Computed values

| crystal | space group | theory | result |
|---|---|---|---|
| L21 ErAu2In | - | r²SCAN | g(EF) 0.38 per eV per atom |
| BaRhSn | P2_1/c | r²SCAN | number of electrons in occupied 5p states per Sn atom 3.1; occupied Sn 5p band center relative to the Fermi level -2.11 eV |